| crystal | case | method | remark | log10 of the equilibrium fractional coverage by the intact molecule, ignoring reactions (250 °C) |
|---|---|---|---|---|
| OH-terminated amorphous SiO₂ (4.1 OH nm⁻²) | isopropoxodimethylaluminium adsorbed on a full inhibitor layer of (dimethylamino)trimethylsilane (bound by SiMe3(NMe2) + H* → SiC3H9* + C2H7N; 2.8 per nm²), less one molecule per cell,, 1.45 nm² cell, gas at 10 Pa | transition-state theory on optB88-vdW//r²SCAN+rVV10 | not checked against measurements; one patch of a glass that a learned potential made; the slab has a lower form; with estimated vibrations | -4.4 |